When ScCu5S (P4/mmm) is calculated with SevenNet-l3i5 (machine-learned potential), the formation energy is -0.07 eV/atom.